{"compound": "MgZn7Se8", "space_group": "F-43m", "system": "Rh on Mg's site, an ordered alloy", "method": "r2SCAN meta-GGA", "Bader charge of the Rh atom in charge state +2 [e]": 0.39, "Bader charge of the Rh atom in charge state +1 [e]": 0.40, "Bader charge of the Rh atom in charge state 0 [e]": 0.43, "Bader charge of the Rh atom in charge state -1 [e]": 0.22}
{"compound": "wurtzite CdSe", "system": "Rh-for-Cd substitution", "method": "r²SCAN+rVV10", "Bader charge of the Rh atom in charge state +2 [e]": 0.41, "Bader charge of the Rh atom in charge state +1 [e]": 0.43, "Bader charge of the Rh atom in charge state 0 [e]": 0.45}